r²SCAN run on Li2HgCl4 in Fd-3m finished: crystal density = 3.86 g/cm^3, signed distance to the hull of all other phases (positive above) = 21 meV atom⁻¹, cohesive energy of the solid = 2.76 eV/atom
r²SCAN+rVV10 run on ordered ZnSe₀.₃₇₅S₀.₆₂₅ in I4̄3m finished: computed bandgap energy = 2.33 eV
r²SCAN run on La₃Pd₄Zn₇ in C2/m, (001) face finished: non-dissociative CH₄ adsorption energy with the r2SCAN functional = -0.18 eV
r²SCAN run on HfVOs in Imma finished: formation energy per atom = -0.53 eV/atom
HSE run on Gd₄VO₄Se₄ in C2/m finished: computed bandgap energy = 1.84 eV
r²SCAN run on La₃Cu₃Sb₄ in I4̄3d finished: crystal density = 7.52 g/cm^3, signed distance to the hull of all other phases (positive above) = -6 meV atom⁻¹, cohesive energy of the solid = 4.31 eV/atom
r²SCAN run on PaCuSi in P6₃/mmc finished: lowest formation energy of an AB + BA antisite defect pair = 1.07 eV
r²SCAN run on Sr₃SnO in P6₃/mmc finished: crystal density = 4.72 g/cm^3, signed distance to the hull of all other phases (positive above) = 33 meV atom⁻¹, cohesive energy of the solid = 3.95 eV/atom [measured: Sr3SnO (perovskite type, Pm-3m): density 4.78 g/cm³]